When LaAu2AgAl2 [P-3m1] is calculated with DFT (LDA), the theoretical band gap Eg is 0.0 eV. When Mg4Sc3TiRh4Pt4 [P-42m] is calculated with DFT-PBEsol, the formation energy per atom is -0.9 eV atom⁻¹. When the (111) surface of Na2PdH6 [Fm-3m] (12.5 Å film) is calculated with DFT-r2SCAN, the CBM depth below vacuum is 2.5 eV. We ran optB88-vdW on a neutral missing In atom in Zr3InN [Cmcm] (30 atoms/cell) and found that its near-Fermi-level density of states (DOS, window half-width ≈ 0.4 eV) is 0.662 states/eV per atom. When a neutral Sb-on-Ga antisite defect (site 2 of 4) in ordered Ga0.8Al0.2As0.2Sb0.8 [Cm] (30 atoms/cell) is calculated with DFT-r2SCAN (remark: doubtful: the k-points may have missed a band edge, or a crossing of bands), the theoretical occupied-unoccupied gap is 0.231 eV. When a neutral missing Zr atom in ZrTi2Al5 [C2/m] (32-atom host supercell, chemical potentials taken from the elemental phases) is calculated with MACE-MPA-0 (machine-learned potential), the formation enthalpy is 2.8 eV. We ran r2SCAN+SOC on a Hf3Te(110) slab [I-4] (7.9 Å thick) and found that its near-Fermi-level density of states (DOS, window half-width ≈ 0.2 eV) is 0.779 states/eV per atom. We ran DFT-r2SCAN on a Rh5Cu(010) slab [C2/m] (7.5 Å thick) and found that its near-Fermi-level density of states (DOS, window half-width ≈ 0.2 eV) is 1.665 states/eV per atom. When a Sc3RhAl3Sn2(10-10) slab [P-62m] (12.0 Å thick) is calculated with DFT-PBEsol, the surface energy is 1.2 J m-2. When a neutral missing Si atom in Sr3Pd7Si2 [C2/m] (36-atom host supercell, chemical potentials taken from the elemental phases) is calculated with DFT-PBEsol, the formation enthalpy is 1.9 eV. When a Pd-for-Co substitution (site 1 of 5) in FeCo4 [P-6m2] (12.5% Pd-doped) is calculated with PBEsol+DMFT, the largest persistent d-electron local moment in the paramagnet is 1.936 μ_B and the largest instantaneous d-shell moment m_inst is 2.456 μ_B. We ran TM on a Ru-for-W substitution (4-fold site) in La2W3O12 [C2/c] (site fraction 1/6) (remark: doubtful: it includes the strain energy of another functional's geometry) and found that its energy of substitution is 6.0 eV.